Formula & Space group & System & Theory & Remark & Result \\
\hline
gas-phase oxidative addition Pt(CH3)2(cod) + Si2H6 → Pt(SiH3)2(CH3)2(cod) & - & cod: 1,5-cyclooctadiene & r²SCAN-D4//ωB97X-D3(BJ) & the same calculation in ωB97M-V missed its lab check on activation energies & enthalpic barrier at 298 K from infinitely separated reactants along the singlet reaction path 74.1 kJ mol⁻¹ \\
HfO2(-111) (monoclinic, hydroxylated, 2.3 terminal OH nm⁻² + 2.3 bridging OH nm⁻²) & - & surface Hf atom (bonded to 6 O, and to I of the adsorbate; 1.5 Å below the adsorbate-free surface's top heavy atom) beside reacted HI (split into I (on Hf) and H (on O)), coverage 0.76 per nm² & PBEsol ΔSCF on r²SCAN+rVV10 geometries & its lab check passed, but had no case like this; its calibration, in a metal, may not carry over; other products may be lower; less sure for a transition metal in a compound & Hf 4f7/2 core-electron binding energy (CEBE) from the adsorbate-free substrate's vacuum level on a scale anchored to one measured line 20.99 eV \\
gaseous SiEtCl⁻ & - & doublet, anion of: chloro(ethyl)silicon & ωB97X-D3(BJ) & - & zero-point energy 1.792 eV \\
β-Si3N4(0001) with 6.0 NH2 and 6.0 NH per nm² & - & band of the Si-N stretch of NH2 bonded to Si (mixed with the motion of the slab's own bonds; 2 modes per cell) at the reacting site after the step N-H* + MoCl5 → N-MoCl4* + HCl, 1.5 nm² cell & r²SCAN+rVV10 & the product may have lower forms & average bond length for the stretching mode 1.711 angstrom; bond-projected interatomic force constant in Cartesian coordinates 21.9 eV/Å²; relative contribution of the named vibration to the band 55 % \\
second transition state in the aqueous cleavage of the Si-O bond of SiF3-OSi(OH)2F (a cluster model of SiO2) by acid hydrolysis with H3O⁺ & - & 3 further explicit waters, etchant at 1 mol/L, associative path; at this point: 2 H transfers & B3LYP-D4/C-PCM & - & length of the Si–O bond to the leaving group 1.636 angstrom; imag. freq. (abs. value) 352 1/cm \\
a-Ga2O3 with interstitial H & - & 180-atom sample no. 8, Fermi level at the conduction band minimum, against ½H2 & HISS & a learned potential made the glass; not checked against measurements & minimum formation energy among the sites for charge +1 0.40 eV; formation energy at the energetically preferred site for net charge -1, taking only the hydride form for the -1 state -0.09 eV \\
monoclinic As2Se3 & No. 12 & Cu_i defect & r²SCAN+rVV10 & - & d_min(Cu–As), q = +1 2.33 angstrom; d_min(Cu–As), q = -1 2.37 angstrom \\
porous organosilicate glass (SiCOH) with a CH3:Si ratio of 2:3 (Si27C18O45H54 model) & - & reaction Si-O + NH3 → Si-NH2 + H-O of one molecule with one Si-O bond, at one 1.64 Å bond picked for a low transition state, with the attacked Si bonded to 3 O and 1 C, and the leaving O to 2 Si at an angle of 131° to the bond & r²SCAN on r²SCAN+rVV10 geometries & not checked against measurements; the glass is a bond-switching model & insertion energy of the intact molecule from the gas phase to a site beside the bond in the empty glass -0.19 eV \\
clean α-Al2O3(0001) slab & - & C atom (bonded to 3 H and C; C-C 1.49 Å) of intact adsorbed acetone, coverage 0.73 per nm² & r²SCAN+rVV10 & - & C-H bond distance 1.09 angstrom; height z (z = 0 at the top heavy atom of the adsorbate-free surface) 4.5 angstrom \\
dissociative electron capture by ScI to give Sc + I⁻ in the gas phase & - & - & ωB97M-V//ωB97X-D3(BJ) & not checked against measurements; a ground state's spin is unsure & 0 K thermochemical limit for the reaction -0.04 eV \\
clean Si(001)-2×1 having a lone carbon atom in the subsurface position just under the site & - & reaction GeH4(g) → GeH3* + H* (dissociative adsorption) at the two atoms of one dimer (bare Si and bare Si), 2.36 nm² cell & rev-vdW-DF2//r²SCAN+rVV10 & not checked against measurements & adsorption energy prior to reaction, negative for binding -0.39 eV; reaction energy with the separated reactants as the zero of energy, to the product -2.33 eV \\
the aqueous equilibrium [Ti(H2O)7]⁴⁺ ⇌ [Ti(OH)(H2O)5]³⁺ + H2O + H⁺ & - & - & ωB97M-V/SMD//B3LYP-D4 with 12 explicit outer waters & this method missed its lab check; the method's mean absolute error on like measurements is 1.6 log units & dissociation constant (pKa, 25 °C) -14.0; ΔG°_rxn(25 °C) -80.1 kJ mol⁻¹ \\